First-principles data

Crystal, Space group, Case, Theory, Remark, Result
the gas-phase reaction LaCp2(NHtBu) → LaCp2 + NHtBu, -, -, a collision-limit estimate on CCSD(T)//PBE0-D3(BJ), not checked against measurements; a large T1 diagnostic, upper limit of log10 k∞ (k∞ in s⁻¹) at 200 °C -22.7; upper limit of log10 k∞ (k∞ in s⁻¹) at 300 °C -15.3; upper limit of log10 k∞ (k∞ in s⁻¹) at 400 °C -10.1
surface reaction SiF2* → SiF* + F* on the Ni-terminated δ-Ni2Si(100) surface (axes b < a < c), -, -, harmonic transition-state theory on RPBE//rev-vdW-DF2, -, "log₁₀ of the forward rate constant k_f (s⁻¹) at 200 °C 2.0; log₁₀ of the forward rate constant k_f (s⁻¹) at 300 °C 3.8; log₁₀ of the forward rate constant k_f (s⁻¹) at 400 °C 5.1; log10(k_rev/s⁻¹) at 300 °C, per site at unit coverages 6.9; log₁₀ of the surface reaction probability per collision from the gas phase at 300 °C 0.0"
the reaction Al(Me-amd)(CH3)2* → Al(Me-amd)(CH3)* + CH3* on Al/Sc-terminated Al3Sc(111), -, "Me-amd: N,N'-dimethylacetamidinate", harmonic transition-state theory on RPBE//rev-vdW-DF2, -, "log10(k_rev/s⁻¹) at 300 °C, per site at unit coverages 4.7; log₁₀ of the surface reaction probability per collision from the gas phase at 300 °C -14.9"
gaseous Si(SiH3)2, -, name: bis(silyl)silicon, ωB97M-V//ωB97X-D3(BJ), -, Si-centred 3p character of the orbital holding the additional electron in the structurally relaxed anion 86 %; H-centred 1s character of the orbital holding the additional electron in the structurally relaxed anion 11 %; r.m.s. radius of the attached electron's orbital in the geometry-optimised anion 2.0 angstrom
amorphous In-Ga-Zn-O (In:Ga:Zn = 1:4:1), -, "Ga atom (with a share of the trapped electrons; neighbours O at 1.91, 1.94, 2.10 and 2.25 Å; nearest metal Ga at 2.96 Å; 1.5 Å from the defect) at an O vacancy (charge 0; the missing O was bonded to 3 Ga; nearest metals Ga at 1.5 Å, Ga at 1.7 Å, Ga at 2.3 Å, Ga at 3.1 Å and Zn at 3.1 Å)", DFT-r2SCAN, a learned potential made the glass, number of s electrons gained within the atom's sphere on introducing the defect 0.11
SiMe3Cl adsorbed on bare rutile SnO2(110), -, "coverage 0.78 per nm², reacted: split into SiC3H9 (on O) and Cl (on Sn), 1 Si-Cl bond opened", r²SCAN+rVV10, not checked against measurements; depends on the slab's thickness; other products may be lower, reactive adsorption energy from the gas (negative if exothermic) -2.69 eV
"amorphous Si3N4, surface groups: 4.3 NH2/nm² + 4.3 NH/nm²", -, "reaction Ru(tmm)(CO)3 → Ru(tmm)(CO)2* + CO (Ru(tmm)(CO)3 = tricarbonyl(trimethylenemethane)ruthenium) at a full inhibitor layer of butyltrihydroxysilane (bound by Si(nBu)(OH)3 + NH2* → SiC4H11O3* + NH3; 3.4 per nm²), less one molecule per cell,, surface cell area 1.16 nm², p = 10 Pa", transition-state theory on HSE06-D3(BJ)//r²SCAN+rVV10, not checked against measurements; its edge-sharing tetrahedra may be unusually reactive; one patch of a glass that a learned potential made; the reference layer relaxed to a lower form; the slab has a lower form; with estimated vibrations, "lg(k/s⁻¹) for the reaction starting from the adsorbed state, 250 °C -8.6"
gaseous GaCl3(CO), -, name: carbonyltrichlorogallium, ωB97M-V//ωB97X-D3(BJ), -, energy change of the cation on relaxation from the neutral geometry -0.78 eV; negative-ion energy change on relaxing from the neutral's geometry -1.68 eV
RuO4 adsorbate on Si(111) with a complete Si–CH3 termination layer, -, "coverage 0.87 per nm², reacted: split into RuOH (with H from the surface, on C) and 3 × O (on Si), 3 Ru-O bonds opened", HSE06-D3//r²SCAN+rVV10, not checked against measurements; other products may be lower, reactive adsorption energy from the gas (negative if exothermic) -5.69 eV
beta-Ga2O3, "C2/m, no. 12", "vacant Ga lattice site, tetrahedrally coordinated Ga site, charge state -3, free-carrier scattering neglected, defect concentration 1 × 10²⁰ cm⁻³", r²SCAN + T-matrix and Boltzmann transport, this method missed its lab check on dopants that give free carriers; the defect's scattering is probably a little low; the change in the bonds probably reaches beyond the atoms calculated; a lower structure may have been missed; this charge state may not be the stable one, mode-averaged phonon-defect scattering rate at ν = 1.5 THz 6.8 ns⁻¹; mode-averaged phonon-defect scattering rate at ν = 2 THz 23 ns⁻¹; mode-averaged phonon-defect scattering rate at ν = 3 THz 110 ns⁻¹; mode-averaged phonon-defect scattering rate at ν = 4 THz 150 ns⁻¹; mode-averaged phonon-defect scattering rate at ν = 6 THz 130 ns⁻¹
lutetium-doped wurtzite GaN (16.7% of cation sites), -, "ε = +2% (biaxial), (0001) film, Ga40Lu8N48 SQS supercell, collective wurtzite-to-wurtzite inversion via the layered-hexagonal geometry", r²SCAN+rVV10, this method missed its lab check; real films switch at far lower fields, "intrinsic E_c from the steepest slope of the path (forward) 29.9 MV/cm; intrinsic coercive field from max. dE/dP along the path, backward switching 30.1 MV/cm"
N2H4* → 2 NH2* on NH-precovered Mo(110) (7.1 NH/nm²), -, in-plane cell area 1.12 nm², optB88-vdW//rev-vdW-DF2, not checked against measurements; the layer has a lower arrangement that the search missed; the search may have missed a lower arrangement of the layer, reaction energy with each species adsorbed separately -2.93 eV
amorphous In-Ga-Zn-O (In:Ga:Zn = 1:1:2), -, "Zn atom (bonded to 4 O; 3.06 Å from the defect) at interstitial H (charge +1; as a hydroxyl; nearest metals Zn at 2.5 Å, Zn at 2.6 Å, In at 2.7 Å, In at 2.8 Å and Ga at 2.9 Å)", DFT-r2SCAN, such values missed their lab check; a learned potential made the glass; includes a lasting rearrangement of the glass, ⁶⁷Zn quadrupole coupling C_Q (eQV_zz/h) 20.8 MHz; quadrupolar asymmetry 0.40
amorphous InGaZnO4 of low density (5.53 g/cm³), -, "O atom (bonded to 3 Ga; 2.67 Å from the defect) at an O vacancy holding two H (charge 0; as two H on metals; the missing O was bonded to 1 In and 2 Ga; nearest metals Ga at 1.6 Å, In at 2.2 Å, Ga at 2.5 Å, Zn at 2.9 Å and Ga at 3.6 Å)", DFT-r2SCAN, not checked against measurements; a learned potential made the glass; with the core hole its sign may differ, "initial-state ΔBE(O 1s) vs. the O mean in the defect-free film 0.64 eV; O 1s binding energy shift without final-state effects, relative to the same atom in the absence of the defect -0.12 eV"
zinc-blende BP, F-43m, H on P's site, DFT-r2SCAN, -, "nearest-neighbour H–B distance, charge state +1 1.23 angstrom; displacement of H from the lattice site in charge state +1 0.74 angstrom; nearest-neighbour H–B distance, charge state -1 1.19 angstrom; displacement of H from the lattice site in charge state -1 0.85 angstrom"
Ge, -, "complex formed by substitutional N and an interstitial O atom, at the measured lattice, charge -1, atom: Ge with 1 O at 1.77 Å, 1 N at 1.90 Å and 2 Ge at 2.44 to 2.53 Å, 1.8 Å from the defect", r²SCAN ΔSCF, such values missed their lab check; one k-point can split like atoms by about 0.3 eV; it made Ge-O's shifts about four times too small, change in germanium 2p binding energy from its perfect-crystal value 0.47 eV
aqueous reaction between the HF2⁻ anion and Si(OH)3-CH2CH2SiH3 (a cluster analogue of SiC or SiCO) that breaks the Si–C linkage, -, "3 extra explicit H2O, [etchant] = 1 M, direct route, no adduct", ωB97M-V/SMD//B3LYP-D4, this method missed its lab check; the change with temperature is unreliable, "Gibbs free energy barrier at 80 °C (largest rise from the reactants or any preceding minimum) 168.5 kJ/mol; log₁₀(k_TST/s⁻¹) per bond (80 °C, [etchant] = 1 M) -12.1"
isolated Zn atom on a suspended pristine 1T-HfSe2 monolayer, -, at its landing site, r²SCAN+rVV10, -, net Bader charge of Zn 0.10 e; Zn magnetic moment (Hirshfeld) 0.00 μ_B; total spin moment of the cell 0 μ_B; minimum Zn–Se separation 3.27 angstrom
Ru(EtCp)2 adsorbed on bare Rh(111), -, molecularly adsorbed at 1.01 per nm², vdW-DF2, "the same calculation in r2SCAN+rVV10 missed its lab check; partly dissociated, with a bond stretched by over 18%", E_ads (negative for stable adsorption) -0.89 eV
amorphous Ga-Zn oxide (Ga:Zn = 1:2), -, "Zn atom (bonded to 4 O; 3.89 Å from the defect) at an O vacancy (charge 0; the missing O was bonded to 2 Ga and 1 Zn; nearest metals Ga at 1.5 Å, Ga at 1.6 Å, Zn at 2.0 Å, Zn at 2.7 Å and Zn at 3.6 Å)", DFT-r2SCAN, such values missed their lab check; a learned potential made the glass, ⁶⁷Zn quadrupole coupling C_Q (eQV_zz/h) 12.2 MHz; quadrupolar asymmetry 0.84
amorphous In-Ga-Zn-O (In:Ga:Zn = 1:1:4), -, "Zn atom (bonded to 5 O; to 4 O without the defect; 2.40 Å from the defect) at an O vacancy holding two H (charge +2; as one H on metal and a hydroxyl; the missing O was bonded to 4 Zn; nearest metals Zn at 2.0 Å, Zn at 2.3 Å, Zn at 2.3 Å, Zn at 2.3 Å and Zn at 3.5 Å)", HSE06 on r²SCAN geometries, such values missed their lab check; a learned potential made the glass, ⁶⁷Zn quadrupole coupling C_Q (eQV_zz/h) 27.6 MHz
Os2LuSi2, "I4/mmm, no. 139", -, DFT-r2SCAN, not checked against measurements, Lu-s fraction of the projected DOS at the Fermi energy 1 %; Lu-p fraction of the projected DOS at the Fermi energy 1 %; Lu-d fraction of the projected DOS at the Fermi energy 22 %; Os-s fraction of the projected DOS at the Fermi energy 3 %; Os-p fraction of the projected DOS at the Fermi energy 3 %; Os-d fraction of the projected DOS at the Fermi energy 54 %
amorphous InZnO_x (In/Zn = 1/1), -, "In atom (neighbours O at 2.11, 2.16, 2.26, 2.30 and 2.38 Å; H at 1.86 Å; nearest metal Zn at 3.18 Å; 1.86 Å from the defect) at an O vacancy holding one H (charge +1; as H on metal; the missing O was bonded to 4 In; nearest metals In at 2.1 Å, In at 2.2 Å, In at 2.8 Å, Zn at 3.2 Å and In at 3.2 Å)", LAK on r²SCAN geometries, "such values missed their lab check, which had only other elements; a learned potential made the glass; includes a lasting rearrangement of the glass", C_Q (e²qQ/h) of ¹¹⁵In -248 MHz; quadrupolar asymmetry 0.77
"SiO2 (amorphous, Si-CH3 surface density 4.1/nm²)", -, "reaction MoOCl4 → MoOCl3* + Cl* (opening one of the surface's Si-O bonds), surface cell area 1.45 nm², p = 10 Pa", transition-state theory on rev-vdW-DF2//r²SCAN+rVV10, "this method missed its lab check on sticking probabilities; a higher saddle may lie on the way; may include the release of crowding strain; one patch of a glass that a learned potential made; the product can fall back, so it assumes a further step that takes 1 s; the slab may have a lower form; with estimated vibrations", "log10(r_net / s⁻¹) per site at 150 °C, competing reactions neglected -20.1; log10(r_net / s⁻¹) per site at 250 °C, competing reactions neglected -18.8; log10(r_net / s⁻¹) per site at 350 °C, competing reactions neglected -17.9; log10(r_net / s⁻¹) per site at 450 °C, competing reactions neglected -17.2"
lanthanum-doped wurtzite GaN (8.33% of cation sites), -, "ε = +1% (biaxial), (0001) film, Ga44La4N48 SQS supercell, collective wurtzite-to-wurtzite inversion via the layered-hexagonal geometry", r²SCAN+rVV10, -, V_TS per cation 24.03 Å³; lattice parameter ratio c/a of the transition-state structure 1.572; calculated bandgap energy (at the transition state) 2.01 eV
isolated neutral B–Ba atom pair, -, "energies in the center-of-mass system, collision at zero impact parameter, lowest state found", scalar-relativistic LDA, not checked against measurements, distance of closest approach r_0 at E = 1000 eV 0.4144 angstrom; distance of closest approach r_0 at E = 3000 eV 0.2603 angstrom
"H-passivated Si0.25Ge0.75(001)-2×1, except at the reaction site", -, "reaction SiH2Cl2(g) → SiH2Cl* + Cl* (dissociative adsorption) at the two atoms of one dimer (bare Si and bare Si), A = 2.51 nm² per surface cell", RPBE//r²SCAN+rVV10, not checked against measurements; one random arrangement of the alloy, "adsorption energy before reaction (negative if bound) 0.34 eV; energy of reaction, from isolated reactants to product -1.61 eV"
single W adatom on monolayer h-BN, -, -, r²SCAN+rVV10, -, "shortest adatom–N bond length at the global-minimum site 2.72 angstrom; Δz from the clean surface's topmost atom, at the most stable binding site 2.74 angstrom; Bader charge at the most stable site 0.08 e; abs(m_s) of the adatom from Hirshfeld partitioning, lowest-energy adsorption site 5.56 μ_B"
amorphous In-Ga-Zn-O (In:Ga:Zn = 2:1:2), -, "In atom (bonded to 5 O at 2.09 to 2.20 Å), pristine, quenched model 3", HSE06 on r²SCAN geometries, "such values missed their lab check, which had only other elements; a learned potential made the glass", C_Q (e²qQ/h) of ¹¹⁵In 129 MHz
reaction NiCl* + H* → Ni* + HCl* on Al/Ni-terminated NiAl(110), -, -, harmonic transition-state theory on optB88-vdW//rev-vdW-DF2, "the same calculation in rev-vdW-DF2 missed its lab check on barriers; only an estimate, as no saddle converged", "lg(k_f/s⁻¹) at 200 °C, site-normalised, unit coverages -1.5; lg(k_f/s⁻¹) at 300 °C, site-normalised, unit coverages 1.4; lg(k_f/s⁻¹) at 400 °C, site-normalised, unit coverages 3.5; log10(k_rev/s⁻¹) at 300 °C, per site at unit coverages 13.1"
the gas-phase reaction Pt(CH3)2(cod) → Pt(CH3)(cod) + CH3, -, "cod: 1,5-cyclooctadiene", CCSD(T)//PBE0-D3(BJ), not checked against measurements, ΔH_rxn at 298 K 300.9 kJ/mol
the reaction CF3C(O)2CHC(CF3)O* → hfac* + O* on Cu(111), -, hfac: hexafluoroacetylacetonate, RPBE//rev-vdW-DF2, not checked against measurements, reaction energy with each species adsorbed separately -0.34 eV